Simulation summary

Q: What does a mean-field microkinetic model on RPBE//rev-vdW-DF2 (worse than guessing on published processes) give for thermal ALD of TaSi2 on Si-terminated TaSi2(10-12) from TaCp(CO)4, then Si2Cl6, then H2 (doses: 10 Pa for 2 s then 100 Pa for 10 s then 100 Pa for 10 s, with 5 s purges) (remark: this model missed its lab check; the model has no sink for the precursor's carbon, so any that stays limits growth; saturation is unsure, as dense layers rebuild the surface; no growth of TaSi2; that may be false, as this functional puts deposition too far uphill)?
A: The net number of Si atoms deposited per unit area per cycle at 100 °C is 0.00 atoms/nm², the net number of Ta atoms deposited per unit area per cycle at 100 °C is 0.00 atoms/nm², the net number of Si atoms deposited per unit area per cycle at 200 °C is 0.00 atoms/nm², the net number of Ta atoms deposited per unit area per cycle at 200 °C is 0.00 atoms/nm², the net number of Si atoms deposited per unit area per cycle at 300 °C is 0.00 atoms/nm² and the net number of Ta atoms deposited per unit area per cycle at 300 °C is 0.00 atoms/nm².

Q: What does a mean-field microkinetic model on RPBE//rev-vdW-DF2 (worse than guessing on published processes) give for thermal ALD of WSi<sub>2</sub> on Si-terminated tetragonal WSi<sub>2</sub>(112) using W(CH<sub>3</sub>)<sub>6</sub> and then SiH<sub>3</sub>N(CH<sub>3</sub>)<sub>2</sub> (doses: 10 Pa for 2 s then 100 Pa for 10 s, with 5 s purges) (remark: this model missed its lab check; growth from the precursor alone may be false; the model has no sink for the precursor's carbon, so any that stays limits growth; saturation is unsure, as dense layers rebuild the surface; no growth of WSi2; that may be false, as this functional puts deposition too far uphill)?
A: The net number of Si atoms deposited per unit area per cycle at 100 °C is 0.00 atoms/nm², the net number of W atoms deposited per unit area per cycle at 100 °C is 0.00 atoms/nm², the net number of Si atoms deposited per unit area per cycle at 200 °C is 0.00 atoms/nm², the net number of W atoms deposited per unit area per cycle at 200 °C is 0.00 atoms/nm², the net number of Si atoms deposited per unit area per cycle at 300 °C is 0.00 atoms/nm² and the net number of W atoms deposited per unit area per cycle at 300 °C is 0.00 atoms/nm².

Task: estimate the a mean-field microkinetic model on r2SCAN+rVV10//rev-vdW-DF2 (worse than guessing on published processes) result for thermal ALD of TiSi2 on Si-terminated C54-TiSi2(111) from Ti(CH3)2Cp2, then SiCl4, then H2 (doses: 10 Pa for 2 s then 100 Pa for 10 s then 100 Pa for 10 s, with 5 s purges) (remark: this model missed its lab check; the model has no sink for the precursor's carbon, so any that stays limits growth; saturation is unsure, as dense layers rebuild the surface; no growth of TiSi2, with solid C favoured; that may be false, as this functional puts deposition too far uphill).
Answer: net number of Si atoms deposited per unit area per cycle at 100 °C 0.00 atoms/nm² and net number of Ti atoms deposited per unit area per cycle at 100 °C 0.00 atoms/nm²